* zinc at the Σ3 (110) twist boundary in body-centered cubic molybdenum, 1 solute atom per 0.84 nm²: DFT (PBEsol) (remark: the same calculation in r2SCAN missed its lab check) segregation energy from a substitutional site in bulk Mo (negative if bound) (most stable site) -0.12 eV
* amorphous SiO2 with 4.1 Si-CH3 per nm², etch step (*O)3Si(CH3) + HF(g) + H2O(g) → (*O)3SiF + CH4(g) + H2O(g) (HF replacing CH3, with H2O as the proton's relay), site with one Si atom initially bonded to three O (1.62, 1.64, 1.67 Å) and one C (1.85 Å), 1.45 nm² surface cell: ωB97M-V//r²SCAN+rVV10 (remark: not checked against measurements; may include the release of crowding strain; one patch of a glass that a learned potential made; one site of one small amorphous model) reaction energy (from the separated reactants to the separated products) -1.64 eV, reaction energy (from the separated reactants to the adsorbed products, before desorption) -2.01 eV, desorption energy of both gaseous products 0.37 eV
* 4-atom Ag cluster on CH$_3$-terminated Si(111), with one CH$_3$ per top-layer Si atom, lowest-lying isomer found, unreacted with the support: DFT (PBEsol) (remark: the same calculation in r2SCAN+rVV10 missed its lab check) binding energy per atom against isolated adatoms (positive if bound) 1.32 eV, energy to detach one atom as an isolated adatom 2.17 eV, energy per atom relative to the bulk metal 1.63 eV, binding energy per atom against free atoms (positive if bound) 1.46 eV, energy to split into adsorbed clusters of 2 and 2 atoms 1.26 eV
* SiC (P6$_3$mc, hexagonal), substitutional S on the C site at the (3,1) single Shockley stacking fault on the (0001) plane, 4H polytype, Zhdanov notation read toward the Si face, charge state 0, relative to the same defect at the bulk h site: HSE06 on r²SCAN geometries (VASP) (remark: not checked against measurements; a lower structure may be missing) site energy (0.9 Å from the fault's middle towards the cation face, in cubic stacking) -0.030 eV, site energy (1.6 Å from the fault's middle towards the anion face, in cubic stacking) -0.381 eV
* oxygen atom at a regular site near the amorphous HfO$_2$/amorphous InGaZnO$_4$ interface, 0.7 Å into the amorphous HfO2 from interface 2, total charge +1, reaction: O-H → H on another O, sought towards the channel's middle: HISS (remark: one path at one site in one model; not checked against measurements) reverse barrier 0.73 eV
* gaseous AlH(OSiH3)⁺, singlet, cation of: hydrido(siloxo)aluminium: ωB97X-D3(BJ) Al-H distance (center to ligand) 1.541 Å, Al-O distance 1.607 Å, H-Al-O angle 180 degrees
* elementary step MoCl$_3$* → MoCl$_2$* + Cl* on Si-terminated MoSi$_2$(10$\bar{1}$1) (hexagonal phase): optB88-vdW//rev-vdW-DF2 (remark: this method puts whole depositions too far uphill; the surface itself rearranges; a bond is so stretched that an adsorbate may be little more than its pieces) reaction energy (each species adsorbed separately) -0.54 eV
* a 6-atom Zn cluster on bare α-Al2O3(0001), lowest form found, unreacted with the surface: rev-vdW-DF2 (remark: the same calculation in r2SCAN+rVV10 missed its lab check; the flat form isn't level) binding energy per atom against isolated adatoms (positive if bound) 0.33 eV, energy to detach one atom as an isolated adatom 0.72 eV, energy per atom relative to the bulk metal 0.46 eV, binding energy per atom against free atoms (positive if bound) 0.64 eV, energy to split into adsorbed clusters of 4 and 2 atoms 1.16 eV, energy to split into adsorbed clusters of 3 and 3 atoms 1.35 eV
* chlorine substituting for oxygen in amorphous InGaZnO$_4$, at an O site originally bonded to Ga at 1.93 Å, Zn at 1.95 Å, Ga at 1.97 Å, Fermi level at the conduction band minimum, against ½Cl2 and ½O2: HISS (remark: a learned potential made the glass; not checked against measurements; one site in one model) formation energy (charge +1) 1.07 eV
* GaN, antimony-for-gallium substitution (Sb$_{Ga}$), μ$_{tot}$(q = +1) = 1 μB, μ$_{tot}$(q = 0) = 0 μB: DD-r²SCAN (remark: such values missed their lab check) vertical photoionization energy (electron release from charge 0) 2.13 eV, vertical emission energy if radiative (hole capture at charge 0) 1.56 eV
* LaAuGe (P6$_3$mc, hexagonal), r²SCAN geometry: HSE06 + Boltzmann transport with a constant mean free path (remark: the same calculation in r2SCAN missed its lab check; the mean Hall coefficient's sign depends on the scattering that is assumed; so anisotropic that a polycrystal's value can lie far from the mean) ordinary weak-field Hall coefficient at 295 K (negative if electron-like) (field along a) -11.3 ×10⁻¹⁰ m³/C, ordinary weak-field Hall coefficient at 295 K (negative if electron-like) (field along c) -8.89 ×10⁻¹⁰ m³/C, ordinary weak-field Hall coefficient at 295 K (negative if electron-like) (averaged over directions) -10.5 ×10⁻¹⁰ m³/C
* parallel-plate capacitor of wurtzite-type Zn$_{0.67}$Mg$_{0.33}$O(0001) with both Ir(111) plates grounded, t$_{FE}$ = 8 cation layers, ordered alloy (minority-cation zigzag chains), Ir (fcc) strained to the FE, abrupt interfaces, single domain: PBEsol on r²SCAN+rVV10 geometries (remark: the same calculation in HSE06 missed its lab check; a band edge is near the Fermi level in r2SCAN+rVV10, so carriers may spill into the film) electron barrier (interface that the polarization points away from) -0.24 eV, electron barrier (interface that the polarization points toward) 0.63 eV, hole barrier (interface that the polarization points away from) 1.85 eV, hole barrier (interface that the polarization points toward) 0.98 eV
* W on Si's site in a stack of amorphous SiO2 between W(110) electrodes with 1.8 more O per nm², 2.2 Å from the electrode's outer plane at interface 1, at a site bonded to 4 O, 8.8×10¹³ per cm²: DFT (PBEsol) (remark: one site in one model; the defect moves or rebonds away from this site; includes another atom's leaving its site; includes a wider rearrangement of the stack; another form of the defect shifts it differently; only its sign was checked against measurements) shift of the electron barrier (positive if the effective work function rises) 0.25 eV
* amorphous HfO$_2$ with 6.7 OH/nm², reaction O-H* + Hf(OtBu)4 → O-Hf(OtBu)3* + tBuOH (Hf(OtBu)4 = tetrakis(tert-butoxo)hafnium) at a full inhibitor layer of aniline (bound by aniline + OH* → C6H6N* + H2O; 4.2 per nm²), lateral cell area: 1.19 nm²: r²SCAN+rVV10 (remark: not checked against measurements; a surface atom is drawn up, over an unknown barrier; an unconfirmed saddle; one patch of a glass that a learned potential made) transition-state energy (relative to the separated reactants) 1.40 eV, shift of the transition-state energy by the inhibitor (inhibited less uninhibited surface, each at its best site) 3.47 eV
* surface reaction of acac ligands with adsorbed CH$_3$OH to adsorbed Hacac and CH$_3$O on Rh(111), Hacac: acetylacetone (enol), acac: acetylacetonate: harmonic transition-state theory on optB88-vdW//rev-vdW-DF2 (remark: the same calculation in rev-vdW-DF2 missed its lab check on barriers; a lower minimum lies just before the saddle) log10 of the forward rate constant in s⁻¹ (200 °C, per site at unit coverages) 9.6, log10 of the forward rate constant in s⁻¹ (300 °C, per site at unit coverages) 9.8, log10 of the forward rate constant in s⁻¹ (400 °C, per site at unit coverages) 10.0
* Σ61 (954)[-111] symmetric tilt grain boundary in bcc W: DFT (PBEsol) (remark: the same calculation in r2SCAN missed its lab check) grain boundary energy 1.840 J/m²
* bare Ru(0001) surface, band of the rock of NH2 bonded to two Ru (one mode per cell) at the reacting site after the step NH3 → NH2* + H* (NH3 dissociates at a bond to H), lateral cell size 1.0 nm²: rev-vdW-DF2 (remark: not checked against measurements; the product may have lower forms) infrared intensity (per cell, field normal to the surface) 0.0 km/mol
* the gas-phase dissociation SnMe3(NEt2)⁺ → SnMe3 + NEt2⁺ (rearranged): ωB97M-V//ωB97X-D3(BJ) (remark: not checked against measurements) dissociation energy at 0 K 0.90 eV
* elementary step *SiH$_2$F → *SiHF + *H on the Si/Ti-terminated (131) facet of TiSi$_2$ (C54 structure, a < b < c): harmonic transition-state theory on optB88-vdW//rev-vdW-DF2 (remark: the same calculation in rev-vdW-DF2 missed its lab check on barriers) log10 of the forward rate constant in s⁻¹ (200 °C) 8.0, log10 of the forward rate constant in s⁻¹ (300 °C) 9.0, log10 of the forward rate constant in s⁻¹ (400 °C) 9.6, log10 of the backward rate constant in s⁻¹ (300 °C, per site at unit coverages) 9.5
* α-Si$_3$N$_4$, gold interstitial (Au$_{i}$): HSE06 hybrid DFT (remark: a lower state may be missing; this method missed its lab check on levels) emission width at 300 K (hole capture at charge 0) 0.64 eV
* 5-layer stack of MoS2 in AbA BcB CaC BcB CbC stacking, sites labeled bottom to top, uppercase for anions and lowercase for cations: HSE06 on r²SCAN+rVV10 geometries (remark: not checked against measurements) valence band maximum relative to the vacuum above (at Γ) -5.734 eV, share of the valence band maximum on layer 1 from the bottom 4 %, share of the valence band maximum on layer 2 from the bottom 25 %, share of the valence band maximum on layer 3 from the bottom 43 %, share of the valence band maximum on layer 4 from the bottom 24 %, share of the valence band maximum on layer 5 from the bottom 4 %
* monoclinic ZrO$_2$ (P2$_1$/c, monoclinic), vacancy–vacancy defect pair (V$_{O}$–V$_{O}$), charge -1, spin 1/2, on the O site with 4 Zr at a mean 2.21 Å and the O site with 4 Zr at a mean 2.21 Å, about Ci symmetry, nucleus: Zr with 6 O at 2.05 to 2.26 Å, 3.46 Å from the atom with the most spin, mean of 2 alike: HSE06 hybrid DFT (remark: hardly checked against measurements for such a metal; much of the isotropic part may be the PAW potential's error; the isotropic part is numerically unsure by about 3 MHz; the orbital term is left out, and may be large; the isotropic part lacks core polarization) isotropic ⁹¹Zr hyperfine coupling a -1.21 MHz
* the aqueous equilibrium [Hg(H2O)6]²⁺ + C3H3N2⁻ ⇌ [Hg(C3H4N2)(OH)(H2O)]⁺ + 4 H2O, ligand, in any protonation state: imidazole: ωB97M-V/SMD//B3LYP-D4 with no outer waters (remark: this method missed its lab check; the method's mean absolute error on like measurements is 8.1 log units) log10 of the binding constant at 25 °C 29.7, standard Gibbs energy of reaction at 25 °C -169.6 kJ/mol
* amorphous TiO$_2$ with 4.1 OH/nm², reaction O-H* + Ru(EtCp)2 → O-Ru(EtCp)* + EtCpH (Ru(EtCp)2 = bis(ethylcyclopentadienyl)ruthenium) at a full inhibitor layer of ethanol (bound by EtOH + OH* → C2H5O* + H2O; 4.1 per nm²), less one molecule per cell,, in-plane cell area 1.46 nm², pressure of the gas 10 Pa: transition-state theory on HSE06-D3(BJ)//r²SCAN+rVV10 (remark: not checked against measurements; an unconfirmed saddle; one patch of a glass that a learned potential made; the separated products may be too high; with estimated vibrations) log10 of the net rate per site in s⁻¹, ignoring competing reactions (150 °C) -22.2, log10 of the net rate per site in s⁻¹, ignoring competing reactions (250 °C) -18.2, log10 of the net rate per site in s⁻¹, ignoring competing reactions (350 °C) -15.6